First-principles data

PBEsol ΔSCF on r2SCAN+rVV10 geometries gives a surface Ni atom (bonded to 4 Si, and to Cl of the adsorbate; 0.2 Å above the adsorbate-free surface's top heavy atom; one of 2 alike) beside intact adsorbed SiCl4 on clean NiSi(010) surface (indexed in Pnma with b as the shortest axis) (surface coverage 0.89 nm⁻²) (remark: its lab check passed, but had no case like this; the thin slab distorts; the surface is metastable, as it has a lower form; its calibration, in a metal, may not carry over; at best metastable, as a reacted form is lower) a Ni 2p3/2 core-level binding energy relative to EF (calibrated against one experimental peak) of 852.84 eV.

r2SCAN+rVV10 predicts that the etch step *IrBr2 + *Br → IrBr3(g) (the Ir is an adatom, and takes Br from the terrace) on Ir(111) bearing 1.0 terrace Br per nm² (1.02 nm² surface cell) (remark: not checked against measurements; the open-shell product is less sure; the product is barely a minimum) has a desorption energy of the product molecule of 4.99 eV.

ωB97M-V//ωB97X-D3(BJ) gives the electron-induced loss of a singly charged oxygen cation from gas-phase AlO2 leaving neutral AlO and 2 free electrons (remark: not checked against measurements) an Eth (thermochemical, 0 K) of 17.60 eV.

r2SCAN gives an In atom (bonded to 5 O; to 6 O without the defect; 2.94 Å from the defect) at interstitial H (charge -1; as a hydroxyl; nearest metals Ga at 2.2 Å, Zn at 2.4 Å, Ga at 2.4 Å, In at 2.9 Å and Ga at 3.0 Å) in amorphous InGaZnO4 (remark: such values missed their lab check, which had only other elements; a learned potential made the glass; metals trap two of the electrons, and in HSE06 such forms are almost never as stable as charge +1; includes a lasting rearrangement of the glass) a C_Q(¹¹⁵In) of -186 MHz and an asymmetry parameter η of the electric field gradient tensor of 0.45.